Calculated properties

harmonic transition-state theory on optB88-vdW//rev-vdW-DF2 gives *CCHCHO → *CCHCO + *H over Pt(111) (remark: the same calculation in rev-vdW-DF2 missed its lab check on barriers) a log10 of the forward rate constant in s⁻¹ at 200 °C of 8.0, a log10 of the forward rate constant in s⁻¹ at 300 °C of 9.0, a log10 of the forward rate constant in s⁻¹ at 400 °C of 9.7 and a base-10 logarithm of the per-site reverse rate constant in s⁻¹ at 300 °C and unit coverages of 5.1.

harmonic transition-state theory on r2SCAN+rVV10//rev-vdW-DF2 predicts that the splitting of adsorbed O2 into 2 adsorbed oxygen atoms on the iridium (211) surface carrying 1.6 cyclopentadienyl groups per square nanometer (cell cross-section 1.82 nm^2) (remark: the same calculation in rev-vdW-DF2 missed its lab check on clean surfaces' barriers) has a log10 of the forward rate constant in s⁻¹ at 200 °C of 12.6, a log10 of the forward rate constant in s⁻¹ at 300 °C of 12.7, a log10 of the forward rate constant in s⁻¹ at 400 °C of 12.7 and a base-10 logarithm of the per-site reverse rate constant in s⁻¹ at 300 °C and unit coverages of -11.4.